* alpha-GeTe, interstitial Mn atom: hybrid DFT (HSE06) (remark: a lower state may be missing; spin-orbit coupling matters here, and is left out; less sure for a partly filled d or f shell; this method missed its lab check) transition level ε(2+/+) measured from the VBM 0.48 eV, transition level ε(2+/+) measured down from the CBM 0.25 eV
* (CO)_Se in free-standing monolayer InSe: dielectric-dependent range-separated hybrid r²SCAN (remark: the same atoms are lower as another defect; such values missed their lab check) transition level ε(+/0) measured from the VBM 1.26 eV, donor ionization energy (+/0) 1.91 eV, ε(+1/0) − E_vac -5.68 eV, acceptor ionization energy (0/-) 2.75 eV, transition level ε(0/-) measured down from the CBM 0.43 eV, ε(0/-1) − E_vac -4.19 eV
* orthorhombic ordered Hf0.5Zr0.5O2 in #65, substitutional Si on the O site, 4g site, 1 × Hf + 2 × Zr at avg. 2.10 Å: r²SCAN with HSE06 band edges (remark: a charge may not be stable; the host's gap may be too narrow; the carriers probably lie mostly on the host's atoms) transition level ε(2-/3-) measured from the VBM 4.55 eV, transition level ε(2-/3-) measured down from the CBM 0.75 eV, transition level ε(3-/4-) measured from the VBM 4.73 eV, transition level ε(3-/4-) measured down from the CBM 0.57 eV
* monoclinic HfO2, interstitial Ni atom: DD-RSH-CAM (remark: a lower state may be missing; less sure for a partly filled d or f shell; this method missed its lab check) transition level ε(2+/+) measured from the VBM 3.96 eV, transition level ε(2+/+) measured down from the CBM 2.82 eV, transition level ε(+/0) measured from the VBM 6.03 eV, donor ionization energy (+/0) 0.76 eV
* magnesium oxide (MgO), substitutional Cd on the Mg site, lowest-energy configuration for each charge state: DFT (r2SCAN) (remark: one charge would lose its carrier to a band; not checked against measurements) transition level ε(+/0) measured from the VBM -0.06 eV, shift per unit pressure of the (+1/0) defect level measured from the valence band edge, ET − EV 2 meV/GPa, pressure coefficient of EC − ε(+1/0) 60 meV/GPa
* monoclinic ordered Ga0.125Al0.875N in #8, substitutional Bi on the Ga site, atomically ordered alloy: r²SCAN with HSE06 band edges (remark: spin-orbit coupling matters here, and is left out; the host's gap may be too narrow) transition level ε(+/0) measured from the VBM 2.65 eV, donor ionization energy (+/0) 2.58 eV, acceptor ionization energy (0/-) 4.86 eV, transition level ε(0/-) measured down from the CBM 0.37 eV
* low quartz (SiO2), substitutional Al on the Si site, μ_tot(q = +1) = 2 μB, μ_tot(q = 0) = 1 μB: DD-r²SCAN transition level ε(+/0) measured from the VBM 1.86 eV, donor ionization energy (+/0) 8.73 eV
* rhombohedral ordered PbZr0.5Ti0.5O3 in #160, substitutional Si on the Zr site: r²SCAN with HSE06 band edges (remark: the host's gap is unsure; the carriers probably lie mostly on the host's atoms) transition level ε(2+/0) measured from the VBM 0.46 eV, transition level ε(2+/0) measured down from the CBM 3.42 eV
* rutile TiO2 in P42/mnm, interstitial Ni: G0W0@r²SCAN + r²SCAN relaxation energies (remark: a lower state may be missing; less sure for a partly filled d or f shell; the host's gap is unsure; not converged with the cell's size; not checked against measurements) transition level ε(4+/3+) measured from the VBM 0.87 eV
* monoclinic ZrO2 in #14, substitutional Na on the Zr site: hybrid DFT (HSE06) (remark: the host's gap may be too narrow) transition level ε(+/0) measured from the VBM 0.81 eV, donor ionization energy (+/0) 4.45 eV, acceptor ionization energy (0/-) 1.58 eV, transition level ε(0/-) measured down from the CBM 3.69 eV, transition level ε(-/3-) measured from the VBM 1.60 eV, transition level ε(-/3-) measured down from the CBM 3.67 eV
* gallium phosphide (GaP), substitutional Si on the Ga site: hybrid DFT (HSE06) (remark: not converged with the cell's size; this method missed its lab check) transition level ε(+/0) measured from the VBM 2.09 eV, donor ionization energy (+/0) 0.17 eV [experimental value: GaP (zincblende, F-43m): defect level below the conduction band 82.1 meV (for Si, donor), defect level below the conduction band 0.082 eV (for Si, donor)]
* indium phosphide (InP), substitutional Sn on the P site: hybrid DFT (HSE06) (remark: not checked against measurements) transition level ε(+/0) measured from the VBM 0.12 eV, donor ionization energy (+/0) 1.30 eV, acceptor ionization energy (0/-) 0.59 eV, transition level ε(0/-) measured down from the CBM 0.83 eV
* orthorhombic GeAsSe in #52, interstitial Ru atom: r²SCAN+rVV10 with HSE06 band edges (remark: a lower state may be missing; less sure for a partly filled d or f shell) transition level ε(2+/+) measured from the VBM 0.59 eV, transition level ε(2+/+) measured down from the CBM 1.68 eV, transition level ε(+/0) measured from the VBM 0.92 eV, donor ionization energy (+/0) 1.35 eV, acceptor ionization energy (0/-) 1.50 eV, transition level ε(0/-) measured down from the CBM 0.77 eV
* α-Al2O3 in #167, substitutional C on the Al site: G0W0@r²SCAN + r²SCAN relaxation energies (remark: an unsure finite-size correction; the host's gap may be too narrow; not converged with the cell's size; not checked against measurements) transition level ε(4-/5-) measured from the VBM 7.50 eV
* 4H-SiC in #186, Mg–vacancy defect pair (Mg_Si–V_C), hk configuration, C(h) and Si(k) sites, total magnetic moment 0 μ_B for q = 0 and 1 μ_B for q = -1: DFT (r2SCAN) (remark: this method missed its lab check) acceptor ionization energy (0/-) 1.83 eV, transition level ε(0/-) measured down from the CBM 0.77 eV
* gallium nitride (GaN), substitutional Cr on the Ga site, μ_tot(q = +1) = 2 μB, μ_tot(q = 0) = 3 μB: HISS (remark: this method missed its lab check) transition level ε(+/0) measured from the VBM 2.00 eV, donor ionization energy (+/0) 2.06 eV